First-principles data

(10-10) face of beta-Si3N4 carrying 4.5 NH2 and 4.5 NH groups per square nanometer, etch step (*N)3Si(NH2) + HF(g) + H2O(g) → (*N)3SiF + H2O(g) + NH3(g) (HF replacing NH2, with H2O as the proton's relay), lateral cell size: 1.32 nm² | HSE06-D3(BJ)//r2SCAN+rVV10 | calculated HOMO–LUMO gap of the thin slab before the step, including surface states: 4.67 eV | energy of the highest occupied state of the initial slab, referenced to vacuum: -5.52 eV | position of the slab's lowest empty level prior to reaction, with the vacuum level set to zero: -0.85 eV | calculated electronic gap of the thin product slab (surface states included, no gas-phase products present): 4.80 eV | E_HOMO − E_vac of the slab (after the step, any gaseous product desorbed): -5.65 eV | slab LUMO energy vs. vacuum after reaction, with any gas-phase product removed: -0.85 eV
pristine α-Al2O3(0001), surface Al atom (bonded to 3 O, and to N of the adsorbate; 0.3 Å above the adsorbate-free surface's top heavy atom) beside intact adsorbed aniline, at a coverage of 0.73/nm² | r2SCAN on r2SCAN+rVV10 geometries | Al Bader charge (ground state): 2.46 e | q_Bader(Al) with the core hole (hole charge included): 2.93 e
elementary reaction Al(CH3)2Cl* → Al(CH3)Cl* + CH3* on the Al-terminated (001) surface of θ-phase CuAl2 with copper preadsorbed at 21.9 atoms/nm², periodic surface cell of 1.46 square nanometres | harmonic transition-state theory on r2SCAN+rVV10//rev-vdW-DF2 (remark: the same calculation in rev-vdW-DF2 missed its lab check on clean surfaces' barriers; the layer has a lower arrangement that the search missed; the barrier may be too high, as the path starts above the reactants' lowest state; the surface itself rearranges; counts from the reactant's rearranged layer; the top may be too high, as its layer is in a higher form than the reactant's; the layer is metastable; may be too fast, as any rise to the separated fragments isn't counted) | log₁₀ of the surface reaction probability per collision from the gas phase at 300 °C: 0.0
amorphous InGaZnO4 film surface with an areal OH density of 6.9/nm², reaction HfCl4 → HfCl3* + Cl* at a full inhibitor layer of aniline (bound by aniline + OH* → C6H6N* + H2O; 4.3 per nm²), 1.16 nm² periodic slab model | rev-vdW-DF2//r2SCAN+rVV10 (remark: not checked against measurements; one patch of a glass that a learned potential made; the slab has a lower form) | reaction energy to the adsorbed products, relative to the separated reactants: 0.46 eV
Ru(acac)2* on Ru(0001) with 15.7 Si* per nm², 1.59 nm² cell, acac: acetylacetonate | r2SCAN+rVV10//rev-vdW-DF2 (remark: the same calculation in rev-vdW-DF2 missed its lab check on clean surfaces; the search may have missed a lower arrangement of the layer; it binds differently on the clean surface) | adsorption energy difference from the bare surface (positive if weaker): -0.05 eV
8-layer MoSe2 with AbA BcB CaC AbA BcB CaC AbA BcB stacking, bottom-up stacking notation, uppercase anions | rev-vdW-DF2 with spin-orbit coupling (remark: not checked against measurements) | ΔV (electrostatic potential averaged over atomic sites, layer 2 − layer 1, counted from the bottom): -44.0 mV | ΔV (electrostatic potential averaged over atomic sites, layer 3 − layer 2, counted from the bottom): -55.1 mV | ΔV (electrostatic potential averaged over atomic sites, layer 4 − layer 3, counted from the bottom): -55.0 mV | ΔV (electrostatic potential averaged over atomic sites, layer 5 − layer 4, counted from the bottom): -54.9 mV | ΔV (electrostatic potential averaged over atomic sites, layer 6 − layer 5, counted from the bottom): -54.9 mV | ΔV (electrostatic potential averaged over atomic sites, layer 7 − layer 6, counted from the bottom): -55.2 mV
wurtzite AlN with 16.7% Dy on the cation sublattice, zero stress, one Al40Dy8N48 special quasirandom structure (SQS) | r2SCAN+rVV10 | mean Z* of Al normal to the c axis: 2.59 e | mean Z*_∥(Al), parallel to c: 2.71 e | mean Z* of Dy normal to the c axis: 3.11 e | mean Z*_∥(Dy), parallel to c: 3.35 e | mean Z* of N normal to the c axis: -2.67 e | mean Z*_∥(N), parallel to c: -2.81 e
3C-SiC (F-43m), Cd on Si's site, charge +1, 3 unpaired electrons, no free-carrier scattering, 1e20 defects/cm³ | HSE06 (partly with r2SCAN force constants) + T-matrix and Boltzmann transport (remark: the same calculation in r2SCAN missed its lab check on dopants that give free carriers; the defect's scattering is probably a little low; leaves out scattering by the defect's spin or reorientation; from a small supercell, whose images affect the defect strongly) | average phonon-defect scattering rate at 2 THz: 1.6 ns⁻¹ | average phonon-defect scattering rate at 3 THz: 35 ns⁻¹ | average phonon-defect scattering rate at 4 THz: 640 ns⁻¹ | average phonon-defect scattering rate at 6 THz: 53 ns⁻¹ | average phonon-defect scattering rate at 8 THz: 89 ns⁻¹ | average phonon-defect scattering rate at 12 THz: 100 ns⁻¹